DFT results

When O9Pb3SnTi2 (space group Cm, no. 8) (uniaxially strained by -1.5% along [001]) is calculated with HSEsol, the calculated minimum direct energy gap is 3.808 eV.
We ran r2SCAN+D3(BJ) on Pd3S5Se (space group R3, no. 146) (-1% (0001) biaxial strain) and found that its a is 6.147 Å, its c-axis lattice parameter is 14.67 Å, its mass per unit volume is 5.795 g/cm^3, its average distance from each atom to its closest neighbor is 2.397 Å, its shortest Se nearest-neighbour distance is 2.485 Å and its longest Se bond length in the first coordination shell is 2.485 Å.
We ran DFT-HSE06 on Al2LaLi3 (space group P6/mmm, no. 191) (uniaxially strained by -0.5% along [11-20]) and found that its strain energy is -0.612 meV per atom and its uniaxial stress σ (positive in tension) is 1.884 GPa.
We ran DFT-HSE06 on Au2PbSe4Si (space group I222, no. 23) and found that its mass per unit volume is 6.906 g/cm^3, its average distance from each atom to its closest neighbor is 2.427 Å, its a is 6.526 Å, its lattice parameter b is 7.416 Å, its c-axis lattice parameter is 9.391 Å and its average distance from the Pb site to its 8 nearest neighbors is 3.424 Å.
When Co6GeZn (space group P4/mmm, no. 123) (spin-polarized, FM) is calculated with DFT-r2SCAN, the volume is 11.4 Å³ per atom.
When CsTlRuBr6 (space group I-4m2) is calculated with N12, the net magnetic moment μ is 0.22 μB per atom.
When AsGa4PSb2 (space group Amm2, no. 38) (0.5 GPa) is calculated with DFT-PBEsol, the calculated bandgap energy is 0.00 eV.
When Ni3PtSr2 (space group R-3m, no. 166) is calculated with MACE-MPA-0 (machine-learned potential) (remark: without LO-TO splitting), the highest Γ-point phonon frequency is 172 1/cm.